r²SCAN+rVV10 run on otherwise Cl-terminated Si(001)-(2×1), reaction SiH2Cl2(g) → SiHCl2* + H* (dissociative adsorption) at the two atoms of one dimer (bare Si and bare Si), surface supercell of 2.36 nm² finished: ZPE shift of the forward reaction barrier, from the adsorbed state = -0.03 eV, zero-point vibrational contribution to the energy of the activated complex, relative to the separated reactants = -0.01 eV, zero-point vibrational contribution to ΔE_ads in the pre-reaction state = 0.02 eV, zero-point correction to ΔE_rxn, from the separated reactants to the product = 0.03 eV